Q: What does Boltzmann equation in r²SCAN, with Mg's mass set to 127.6 give for tetragonal MnMgTe2 in P-4m2, no. 115 (temperature: 300, mass of: Mg, mass: 127.6)?
A: The mean relative phonon linewidth at 300 K (BTE, r2SCAN, one element's mass changed) is 1.19 %, the relative coherence contribution to the lattice thermal conductivity at 300 K (BTE, r2SCAN, one element's mass changed) is 0.50 %, the relative weight of four-phonon processes in the scattering of heat-conducting phonons at 300 K after changing the mass of one atomic species (r2SCAN Boltzmann transport) is 20.5 % and the phonon mean free path at 50% cumulative lattice thermal conductivity at 300 K (BTE, r2SCAN, one element's mass changed) is 183.7 nm.

Q: What does r²SCAN give for orthorhombic WNbB3 in Cmcm, no. 63?
A: The calculated electronic band gap is 0.0 eV.